First-principles data

Measurements on SiC (3C, F-43m) at ambient pressure find a smallest direct gap of 6.0 eV (298 K). Within AM05, 4H-SiC (at 3 GPa) is found to have a calculated smallest direct gap of 3.250 eV.
Within PET-OMAD-S (machine-learned potential), NaBaTiBiO6 (F-43m) (+2% uniaxial strain along [001]) is found to have an energy relative to the unstrained cell of 3.643 meV/atom and a uniaxial stress, positive in tension of 4.336 GPa.
Within PBE, Ga3P2Sb (I-4m2) is found to have an elastic Debye temperature of 340.4 K.
Ge4SnSiN8 (R3m) was studied in PBEsol, where its lattice constant a equals 5.853 Å, its lattice constant c equals 14.45 Å, its density equals 6.383 g/cm³, its mean distance to the nearest neighbour equals 1.901 Å, its shortest distance from Si to its first shell of neighbours equals 1.805 Å and its longest distance from Si to its first shell of neighbours equals 1.890 Å.